Task: estimate the optB88-vdW//rev-vdW-DF2 result for the reaction SiH$_{4}$* + Cl* → SiH$_{3}$* + HCl* on Si-terminated tetragonal WSi$_{2}$(112) precovered with 8.0 Cl per nm² (periodic surface cell of 1.24 square nanometres) (remark: the same calculation in rev-vdW-DF2 missed its lab check on clean surfaces' barriers; the layer has a lower arrangement that the search missed; the barrier may be too high, as the path starts above the reactants' lowest state; the surface itself rearranges; the layer rearranges into a higher form than its reference, and a lower one may exist; may include a further rebuilding of the surface).
Answer: ΔE$_{TS}$ relative to the clean surface (gas-phase reference for both) 1.47 eV

Task: estimate the RPBE//rev-vdW-DF2 result for the reaction Ni(CH2CHCH2)(Cp)* → Ni(Cp)* + CH2CHCH2* on Ni-terminated δ-Ni2Si(100) (axes b < a < c) precovered with 13.4 Si per nm² (periodic surface cell of 1.05 square nanometres) (remark: the surface itself rearranges; it binds differently on the clean surface; the clean surface's value is doubtful; the top lies below the separated reactants or products).
Answer: ΔE$_{TS}$ relative to the clean surface (gas-phase reference for both) 0.10 eV

Q: What does harmonic transition-state theory on r2SCAN+rVV10//rev-vdW-DF2 give for SiH$_{3}$Cl* dissociation to SiH$_{2}$Cl* + H* on the (110) face of Si-terminated Mo$_{3}$Si carrying 3.0 CO per nm² (periodic surface cell of 1.35 square nanometres) (remark: the same calculation in rev-vdW-DF2 missed its lab check on clean surfaces' barriers)?
A: The log10 of the forward rate constant in s⁻¹ at 200 °C is 10.8, the log10 of the forward rate constant in s⁻¹ at 300 °C is 11.3, the log10 of the forward rate constant in s⁻¹ at 400 °C is 11.6 and the log10 of the probability of reaction per impinging gas molecule at 300 °C, provided the layer does not block it is 0.0.

Task: estimate the r2SCAN+rVV10 result for a surface O atom (bonded to Hf, and to Si of the adsorbate; accepting an H bond from O; level with the adsorbate-free surface's top heavy atom) beside the adsorbed product of the step O-H* + SiH2(NEt2)2 → O-SiH2(NEt2)* + HNEt2 on hydroxyl-covered monoclinic HfO$_{2}$($\bar{1}$11) with OH densities of 2.3 nm⁻² (terminal) and 2.3 nm⁻² (bridging) (at a coverage of 0.76/nm²) (remark: the product may have lower forms).
Answer: O-Hf bond distance 2.07 Å, distance from surface O to the bonded Si atom of the adsorbate 1.62 Å and H···A distance as acceptor A in O–H···A 1.94 Å

Task: estimate the r2SCAN+rVV10//rev-vdW-DF2 result for CH$_{3}$CH$_{2}$OH* decomposition to CH$_{2}$CH$_{2}$OH* and H* on the (110) face of molybdenum carrying 2.3 acetylacetonate groups per square nanometer (1.75 nm² cell, acac: acetylacetonate) (remark: the same calculation in rev-vdW-DF2 missed its lab check on clean surfaces' barriers; the layer has a lower arrangement that the search missed).
Answer: activation energy from the adsorbed reactant 0.90 eV and reverse E$_{a}$ relative to isolated adsorbed products 1.21 eV

Q: What does r2SCAN+rVV10 give for the band of the antisymmetric C-H stretch of CH3 bonded to N (the lower in wavenumber of 2 such; 6 modes per cell) at the reacting site after the step O-Mo(NMe2)3* → O-MoH(NMe2)2* + MeN=CH2 (earlier: Mo(NMe2)4 binds at O-H and loses NMe2 as HNMe2) on α-cristobalite SiO$_{2}$(101) with a single-silanol density of 4.9 nm⁻² (slab model with a cell area of 1.6 nm²) (remark: such values missed their lab check in r2SCAN+rVV10; the product may have lower forms)?
A: The harmonic vibrational frequency (intensity-weighted average) is 3055 1/cm, the anharmonic vibrational frequency in the Morse approximation is 2923 1/cm and the harmonic wavenumber after deuteration (H → D) is 2263 1/cm.

Task: estimate the RPBE ΔSCF on r2SCAN+rVV10 geometries result for a Cl atom (in BCl2; bonded to B) of the adsorbed product of the step BCl3 → BCl2* + Cl* on adsorbate-free Al (111) facet (at a coverage of 0.91/nm²) (remark: its lab check passed, but had no case like this; the product may have lower forms).
Answer: Cl 2p3/2 BE (vs. E$_{F}$, one-point calibration to experiment) 198.95 eV

Q: What does HSE06 on r2SCAN geometries give for an O atom (bonded to 2 Ga and 1 Zn; 3.08 Å from the defect) at an O vacancy (charge +2; the missing O was bonded to 1 In and 2 Ga; nearest metals Ga at 2.6 Å, In at 2.6 Å, Ga at 2.8 Å, Ga at 3.0 Å and Ga at 3.2 Å) in amorphous InGaZnO_x (In/Ga/Zn molar ratio 1/4/1) (remark: such values missed their lab check; a learned potential made the glass)?
A: The ¹⁷O C_Q is 4.74 MHz.

Task: estimate the HISS result for hydrogen interstitial defect in amorphous In-Si-Zn oxide of metal composition In:Si:Zn = 3:1:2 (sample #4, 145 atoms) (remark: a learned potential made the glass; the activation energy is too high, to judge by measurements on In-Ga-Zn oxides).
Answer: long-range diffusion barrier relative to the most stable site, q = +1 1.07 eV

Task: estimate the hybrid DFT (HSE06) result for interstitial Si near the interface of HfO2/SiO2 on Si(001) (2.6 Å into the amorphous SiO2 from interface 1, the upper (001) face of Si against SiO2, bonded to 2 O at charge +2, bonded to 1 O + 2 Si at charge -2) (remark: one site in one model; shallow levels aren't counted; includes a wider rearrangement of the stack; the defect moves or rebonds away from this site).
Answer: stable charge q for E$_{V}$ ≤ E$_{F}$ ≤ E$_{C}$ of Si 0.00 e

Task: estimate the DD-r2SCAN result for a Bi-on-Y substitution in C-type yttrium oxide (at the Y site with 6 O neighbors (average distance 2.28 Å), spin moment 1 μB in the -1 charge state and 0 μB in the -2 charge state, with the -2 charge state in a metastable structure) (remark: one charge is never the lowest (negative U)).
Answer: mass-weighted lattice relaxation ΔQ between the -1 and -2 charge states 6.58 amu^½ Å and maximum ionic displacement between the -1 and -2 charge states 0.42 Å

Q: What does TASK give for Se on Si's site near the interface of pseudomorphic Si0.75Ge0.25 on Si(001) (2.0 Å into the Si from interface 1, at a site bonded to 4 Si) (remark: one site in one model; shallow levels aren't counted)?
A: The equilibrium trap charge state with the Fermi level at E$_{v}$ of Si$_{0.75}$Ge$_{0.25}$ is 2 e and the most stable defect charge when the Fermi energy is at the bottom of the Si$_{0.75}$Ge$_{0.25}$ conduction band is 0.00 e.

Q: What does PBEsol on r2SCAN geometries give for Be interstitial in a-Ir$_{45}$Ta$_{55}$ (initially placed in the largest voids and relaxed, averaged over sites) (remark: the same calculation in r2SCAN missed its lab check; a learned potential made the glass; single hops understate the barrier to diffusion)?
A: The min E$_{m}$ (single hop) is 1.31 eV.

Task: estimate the r2SCAN ΔSCF on HSE06 geometries result for an O atom (bonded to 2 Si at 1.60 to 1.62 Å with an angle of 163°; 3.5 Å from the defect's centre; 2.6 Å into the amorphous SiO2 from the Si0.75Ge0.25/SiO2 interface at the channel's lower face) at a Si dangling bond (backed by two Ge and one Si) with P in place of the Si (charge 0; 0.5 Å into the Si0.75Ge0.25 from the Si0.75Ge0.25/SiO2 interface at the channel's lower face) in a stack of HfO$_{2}$/SiO$_{2}$ gate stack on Si$_{0.75}$Ge$_{0.25}$(001) biaxially strained to Si (remark: atoms' shifts narrowly missed their lab check; one small model of the interface; the alloy is an ordered stand-in).
Answer: O 1s CLS vs. the average BE in the interior of the defect-free a-SiO$_{2}$ layer atop the channel -0.01 eV

Q: What does hybrid DFT (HSE06) give for H interstitial near the amorphous Al$_{2}$O$_{3}$/amorphous SiO$_{2}$ interface (depth of 0.7 Å in amorphous SiO$_{2}$ from interface 1, 1 O neighbor(s) in charge state +1, 2 Al neighbor(s) in charge state -1) (remark: one site in one model; this method missed its lab check)?
A: The isotropic part of the 1H hyperfine tensor at the atom with the largest spin, charge state 0 is 1408.6 MHz.

Task: estimate the DFT (r2SCAN) result for an O atom (bonded to 2 In and 2 Zn; 2.70 Å from the defect) at two interstitial H from a split H2 (charge 0; as one H on metal and a hydroxyl; the metals nearest to either H are Zn at 1.6 Å, Zn at 2.4 Å, In at 2.5 Å, Zn at 2.6 Å and In at 2.7 Å) in a-In-Zn-O (cation ratio In:Zn = 2:1) (remark: such values missed their lab check; a learned potential made the glass).
Answer: ¹⁷O C_Q 3.23 MHz and asymmetry parameter η of the electric field gradient tensor 0.64

Q: What does HSE06 ΔSCF on r2SCAN geometries give for the nearest metal to an H on metal at interstitial H (charge -1) in non-crystalline InGaZnO$_{4}$ (remark: not checked against measurements; a learned potential made the glass; without the cell's charged background, about 0.2 eV higher per unit of positive charge; some sites include a lasting rearrangement of the glass; most sites probably have a lower form)?
A: The In 3d XPS binding-energy shift from the element's average in the defect-free film (mean over 17 In-occupied sites) is -0.06 eV, the In 3d binding energy minus its mean value in the defect-free film (minimum over 17 In sites) is -0.53 eV, the In 3d chemical shift with respect to the average In 3d binding energy in the defect-free film, highest of 17 sites where that atom is indium is 0.24 eV, the average In 3d binding energy of the 9 sites bonded to 4 O and 1 H minus the average for In in the defect-free film is 0.02 eV and the Zn 2p XPS binding-energy shift from the element's average in the defect-free film (mean over 31 Zn-occupied sites) is -0.06 eV.

Q: What does optB88-vdW on rev-vdW-DF2 geometries give for an ordered monolayer of the phosphonic acid C12H24F3O3P (R-PO(OH)2 → RPO3H* + ½ H2, R = 12,12,12-trifluorododecyl) on Au(111) (clean surface) (remark: not checked against measurements; without the herringbone reconstruction; a small difference, which magnifies errors)?
A: The differential reaction energy per molecule from 3.43 to 3.92 molecules/nm² (negative = favorable) is -1.9 eV and the differential reaction energy per molecule from 3.92 to 4.58 molecules/nm² (negative = favorable) is -2.6 eV.

Q: What does RPBE on r2SCAN geometries give for Sc migration by the vacancy mechanism in NiAl [Pm-3m] (on Ni's site, paired with a vacancy of Ni) (remark: not checked against measurements)?
A: The binding energy of the solute–vacancy pair (positive values mean binding) is 0.19 eV.

Q: What does r2SCAN+rVV10 give for an unsupported 6-cation-layer ZrO$_{2}$ (001) slab cleaved from the monoclinic P21/c phase ((2×1) surface supercell, unpassivated, 1 La_Zr + 1 F_O per 54 Å², dopants in the subsurface (second) cation layer) (remark: not checked against measurements)?
A: The solution energy of lanthanum for host + hexagonal La$_{2}$O$_{3}$ + HF → La-doped host + monoclinic ZrO$_{2}$ + H$_{2}$O is -1.157 eV per La and the vacuum-level offset of the doped film minus that of the undoped film (dopant-side face relative to the opposite face) is 0.35 eV.

Task: estimate the hybrid DFT (HSE06) result for a Mn-on-Ti substitution in rutile (titanium dioxide) (charge +1, spin 2, about C1 symmetry, nucleus: O with 3 Ti at 1.94 to 1.99 Å, 4.13 Å from the atom with the most spin, mean of 4 alike) (remark: a lower, rearranged state exists).
Answer: p contribution to the site's PAW-sphere spin magnetisation 0.019 electrons

Task: estimate the DD-r2SCAN result for a Ni interstitial in α-alumina (overall spin moment 1 μB when the defect charge is +3, 2 μB when it is +2) (remark: such values missed their lab check).
Answer: ΔE$_{rel}$ at q = +3, initial geometry q = +2 1.44 eV, electron–phonon coupling strength (Huang–Rhys factor) in charge state +3, from the geometry of charge state +2 19, effective phonon energy at charge +3, +3/+2 configuration coordinate 68 meV, ΔE$_{rel}$ at q = +2, initial geometry q = +3 1.64 eV, electron–phonon coupling strength (Huang–Rhys factor) in charge state +2, from the geometry of charge state +3 22 and effective phonon energy at charge +2, +3/+2 configuration coordinate 69 meV

Task: estimate the LDA on r2SCAN+rVV10 geometries result for yttrium replacing hafnium paired with a vacancy of oxygen at the 180-degree domain wall on (100) in polar orthorhombic (Pca21) HfO$_{2}$ (opposite tetragonal pattern on the two sides of the wall, polar layers matched, in the +1 charge state, at (0, 0, 0) plus (-0.25, -0.25, -0.25) of the non-polar parent cell, 3-fold O position, 51 Å² wall area per defect, oxygen crosses the cation plane during wall motion) (remark: not checked against measurements).
Answer: barrier to domain-wall motion in the defect-free reference, same wall area 0.124 eV

Q: What does rev-vdW-DF2 give for the reaction Rh(MeCp)(chd)* → Rh(cyclo[C(CH2)CHCHCHCH])(chd)* + H* on Rh(211) precovered with 1.7 (MeCp) per nm² (1.78 nm² cell, chd: 1,3-cyclohexadiene) (remark: this method missed its lab check on clean surfaces' barriers; the layer has a lower arrangement that the search missed)?
A: The apparent activation barrier, referenced to the gas-phase reactant is -1.98 eV and the ΔE$_{TS}$ relative to the clean surface (gas-phase reference for both) is 0.71 eV.

Q: What does hybrid DFT (HSE06) give for the Ga–Ge complex ($\mathrm{Ga_{Al}}$–$\mathrm{Ge_{Al}}$) in wurtzite aluminum nitride [No. 186] (charge 0, spin 1/2, about Cs symmetry, nucleus: N with 3 Al at 1.86 to 1.90 Å and 1 Ge at 1.97 Å, 1.97 Å from the atom with the most spin, mean of 2 alike) (remark: this charge is never the stable one)?
A: The p contribution to the site's PAW-sphere spin magnetisation is 0.083 electrons.

Task: estimate the RPBE//rev-vdW-DF2 result for the reaction HfH(NH2)(Cp)* → HfH(NH2)* + (Cp)* on Hf/N-terminated HfN(100) (remark: a much lower path may exist; DFT didn't follow the whole path).
Answer: activation energy from the adsorbed reactant 1.77 eV

Q: What does DFT (r2SCAN) give for an O atom (bonded to 1 In, 1 Ga and 1 Zn; 3.03 Å from the defect) at an O vacancy holding one H (charge -1; as H on metal; the missing O was bonded to 2 In, 1 Ga and 1 Zn; nearest metals Zn at 2.0 Å, In at 2.2 Å, In at 2.3 Å, Ga at 2.5 Å and Ga at 3.3 Å) in amorphous InGaZnO_x (In/Ga/Zn molar ratio 4/1/1) (remark: not checked against measurements; a learned potential made the glass; it may ionize in a larger cell; metals trap two of the electrons, and in HSE06 such forms are almost never as stable as charge +1; without the cell's charged background, about 0.2 eV higher per unit of positive charge; with the core hole its sign may differ)?
A: The initial-state O 1s core-level binding energy shift relative to the O average in the defect-free film is -0.34 eV and the O 1s binding energy shift without final-state effects, relative to the same atom in the absence of the defect is -0.19 eV.

Task: estimate the hybrid DFT (HSE06) result for Ca on Ga's site next to Zn on Ga's site in β-Ga2O3 [C2/m] (charge -1, spin 1/2, on the Ga site with 4 O at a mean 1.84 Å and the Ga site with 6 O at a mean 2.00 Å, about C1 symmetry, nucleus: O with 3 Ga at 1.86 to 1.98 Å, 2.98 Å from the atom with the most spin).
Answer: ¹⁷O isotropic hyperfine coupling constant -2.63 MHz, axial component of the ¹⁷O hyperfine tensor, (A∥ − A$_{iso}$)/2 -4.36 MHz, C$_{Q}$(¹⁷O) 5.60 MHz, η$_{Q}$ 0.12, Voronoi spin population of the atom 0.022 electrons and integrated s spin density inside the atomic PAW sphere 0.001 electrons

Q: What does r2SCAN+rVV10 give for wurtzite GaN with 25% Be and 25% Zr on the cation sublattice (stress-free, Ga$_{24}$Be$_{12}$Zr$_{12}$N$_{48}$ SQS supercell, one configuration) (remark: not checked against measurements)?
A: The square of the thickness-mode electromechanical coupling factor k$_{t}$ is 6.1 %.

Q: What does CCSD(T)//ωB97X-D3(BJ) give for the gas-phase dissociative electron attachment e⁻ + SnMe3(OMe) → SnMe2(OMe)⁻ + CH3 (remark: not checked against measurements)?
A: The 0 K thermochemical limit for the reaction is 0.97 eV.

Task: estimate the ωB97X-D3(BJ) result for gaseous Cu(MeCp)2⁺ (triplet, cation of: bis(methylcyclopentadienyl)copper) (remark: a ground state's spin is unsure).
Answer: shortest Cu–C bond length (central atom to ligand) 2.184 Å, max. central atom-ligand distance d(Cu-C) 2.213 Å and MeCp-Cu-MeCp angle 178 degrees

Task: estimate the hybrid DFT (HSE06) result for the Mg–H complex ($\mathrm{Mg_{Ga}}$–$\mathrm{H_{i}}$) in ZB gallium arsenide (charge -1, spin 1/2, about Cs symmetry, nucleus: As with 3 Ga at 2.41 to 2.42 Å, 1 H at 2.55 Å and 1 Mg at 2.55 Å, 2.55 Å from the atom with the most spin) (remark: this charge is never the stable one; not fully relaxed; the isotropic part lacks core polarization; in a test radical the isotropic part was over 25% off the all-electron value).
Answer: ⁷⁵As isotropic hyperfine coupling constant a$_{iso}$ 145 MHz and ⁷⁵As dipolar hyperfine coupling A$_{dip}$ (A∥ = A$_{iso}$ + 2A_dip) -4.08 MHz